DFT results

With SevenNet-0 (machine-learned potential), we obtain for Hf$_2$SiNb$_2$N$_5$ (Immm) a softest optical mode frequency at q = 0 (negative if unstable) of -372.9 1/cm.
Calculations on ZnTe (F-43m) (+2% biaxial strain in the (001) plane) with bond-order (force field) yield a softest optical mode frequency at q = 0 (negative if unstable) of 234.3 1/cm.
Calculations on a freestanding sheet of HfTe$_2$ with PET-OMAD-S (machine-learned potential) yield a softest optical mode frequency at q = 0 (negative if unstable) of 98.74 1/cm.
With DFT-PBE, we obtain for wurtzite ZnS (P6$_3$mc) (+2% biaxial (0001) strain at constant perpendicular cell length) a softest optical mode frequency at q = 0 (negative if unstable) of 70.08 1/cm.
Calculations on GaB2N2P (P3m1) with MACE-MPA-0 (machine-learned potential) yield a softest optical mode frequency at q = 0 (negative if unstable) of 139.4 1/cm.
Calculations on Ta2Nb2VN5 (C2/m) with PET-OMAD-S (machine-learned potential) yield a softest optical mode frequency at q = 0 (negative if unstable) of -151.2 1/cm.
Calculations on AlB$_2$N$_2$P (P3m1) with MACE-MPA-0 (machine-learned potential) yield a softest optical mode frequency at q = 0 (negative if unstable) of 115.1 1/cm.
With DFT-r2SCAN, we obtain for MgGeN$_2$ (R3m) (under biaxial strain of +0.75% in the (0001) plane) a softest optical mode frequency at q = 0 (negative if unstable) of 157.7 1/cm.